DFT results

Within LDA, the W-Cu compound WCu (P63/mmc) is found to have a density of states N(E) averaged over approximately EF ± 0.2 eV of 1.010 states/eV per atom and a mean Fermi velocity ⟨vF⟩ of 3.086 10⁵ m/s.

Within HSE06, AuBeAs (gold beryllium arsenide) (P63mc) is found to have a density of states N(E) averaged over approximately EF ± 0.2 eV of 0.060 states/eV per atom.

Pt2CuAs (platinum copper arsenide) (Fm-3m) was studied in vdW-DF, where its density of states N(E) averaged over approximately EF ± 0.2 eV equals 0.643 states/eV per atom and its mean Fermi velocity ⟨vF⟩ equals 4.924 10⁵ m/s.

pentacopper silicide (P-62m) (uniaxially strained by -1% along [11-20]) was studied in PBEsol, where its density of states N(E) averaged over approximately EF ± 0.2 eV equals 0.311 states/eV per atom, its E_strained − E_unstrained equals 0.554 meV/atom and its applied uniaxial stress (σ > 0 for tension) equals -1.438 GPa.

the In-Zn-Al compound InZn4Al2 (C2/m) was studied in LDA, where its density of states N(E) averaged over approximately EF ± 0.2 eV equals 0.330 states/eV per atom.

Within optPBE-vdW, Zr2ZnGe (zirconium zinc germanide) (P4/mmm) is found to have a density of states N(E) averaged over approximately EF ± 0.2 eV of 0.869 states/eV per atom and a mean Fermi velocity ⟨vF⟩ of 3.546 10⁵ m/s.

Within PBEsol, W2NbC2Si (Amm2) is found to have a density of states N(E) averaged over approximately EF ± 0.2 eV of 0.420 states/eV per atom, a Hill shear modulus of 88.58 GPa, a VRH-averaged elastic modulus E of 239.8 GPa, a Drude plasma energy ħω_p averaged over directions of 3.347 eV, a product of resistivity and electron mean free path, averaged over directions of 17.03 10⁻¹⁶ Ω m² and a Poisson's ratio (Voigt–Reuss–Hill average) of 0.354.

Within r2SCAN, Ta4N3 (I4/mmm) is found to have a density of states N(E) averaged over approximately EF ± 0.2 eV of 0.276 states/eV per atom.

ZrPt2S2Te4 (P3m1) (+2.25% biaxial strain in (0001), no Poisson relaxation) was studied in BEEF-vdW, where its density of states N(E) averaged over approximately EF ± 0.2 eV equals 0.428 states/eV per atom, its E_strained − E_unstrained equals 9.274 meV/atom and its average of the two in-plane principal stresses (tension taken as positive) equals 2.238 GPa.

Within r2SCAN, HfRh (Cmcm) is found to have a density of states N(E) averaged over approximately EF ± 0.2 eV of 0.552 states/eV per atom, a mean Fermi velocity ⟨vF⟩ of 4.466 10⁵ m/s, a Drude plasma energy ħω_p averaged over directions of 4.311 eV and a product of resistivity and electron mean free path, averaged over directions of 13.49 10⁻¹⁶ Ω m².

Au2Se (gold selenide) (P-3m1) was studied in r2SCAN, where its density of states N(E) averaged over approximately EF ± 0.2 eV equals 0.511 states/eV per atom and its mean Fermi velocity ⟨vF⟩ equals 8.960 10⁵ m/s.

Within r2SCAN, Mg2Y (Fd-3m) is found to have a density of states N(E) averaged over approximately EF ± 0.2 eV of 0.973 states/eV per atom, a Drude plasma energy ħω_p averaged over directions of 3.817 eV and a product of resistivity and electron mean free path, averaged over directions of 13.02 10⁻¹⁶ Ω m².

Within TPSS, the Pt-Au-Cu compound Pt2AuCu (P4/mmm) is found to have a density of states N(E) averaged over approximately EF ± 0.2 eV of 0.901 states/eV per atom and a mean Fermi velocity ⟨vF⟩ of 3.958 10⁵ m/s.

Within PBEsol, Ca2MnO3 (calcium manganese oxide) (Immm) (cell parameters taken from Ca2CuO3) is found to have a density of states N(E) averaged over approximately EF ± 0.2 eV of 0.147 states/eV per atom, a spin polarisation near the Fermi level of -13.22 % and a maximum site-projected spin moment of 2.676 Bohr magnetons.

Within HSE06, Ta2VSi2 (P4/mbm) is found to have a density of states N(E) averaged over approximately EF ± 0.2 eV of 0.438 states/eV per atom.

the Ca-Ga-Al compound CaGa3Al (I4mm) (at 4 GPa) was studied in r²SCAN-L, where its density of states N(E) averaged over approximately EF ± 0.2 eV equals 0.177 states/eV per atom.

CdGa2Te4 (R-3m) was studied in optB86b-vdW, where its density of states N(E) averaged over approximately EF ± 0.2 eV equals 0.186 states/eV per atom.

Within SCAN, CaIn2Ga2 (P-3m1) is found to have a density of states N(E) averaged over approximately EF ± 0.2 eV of 0.322 states/eV per atom.

VWIrPt (Pmmm) was studied in WC, where its density of states N(E) averaged over approximately EF ± 0.2 eV equals 0.542 states/eV per atom and its mean Fermi velocity ⟨vF⟩ equals 5.603 10⁵ m/s.

Within PBEsol, Mo2GaC MAX phase (+2% biaxial strain in (0001), no Poisson relaxation) is found to have a density of states N(E) averaged over approximately EF ± 0.2 eV of 0.592 states/eV per atom, an E_strained − E_unstrained of 13.43 meV/atom and an average of the two in-plane principal stresses (tension taken as positive) of 7.868 GPa.

the Ba-Sr-Pd compound Ba2Sr3Pd (Immm) (-2.4% biaxial strain in (001), no Poisson relaxation) was studied in r²SCAN+SOC, where its density of states N(E) averaged over approximately EF ± 0.2 eV equals 0.851 states/eV per atom, its E_strained − E_unstrained equals 6.727 meV/atom and its average of the two in-plane principal stresses (tension taken as positive) equals -0.939 GPa.

Within PBEsol, SrLaAu2P2 (P-3m1) (-3.6% uniaxial strain along [11-20]) is found to have a density of states N(E) averaged over approximately EF ± 0.2 eV of 0.372 states/eV per atom, an E_strained − E_unstrained of 13.03 meV/atom and an applied uniaxial stress (σ > 0 for tension) of -5.189 GPa.

the Au-Ag compound Au3Ag2 (C2/m) (at 8 GPa) was studied in WC, where its density of states N(E) averaged over approximately EF ± 0.2 eV equals 0.250 states/eV per atom.

ZrAuZn2 (F-43m) was studied in PBEsol, where its density of states N(E) averaged over approximately EF ± 0.2 eV equals 0.356 states/eV per atom, its mean Fermi velocity ⟨vF⟩ equals 6.354 10⁵ m/s, its Hill shear modulus equals 26.24 GPa, its VRH-averaged elastic modulus E equals 73.86 GPa, its single-crystal elastic constant C11 equals 147.2 GPa and its single-crystal elastic constant C12 equals 125.3 GPa.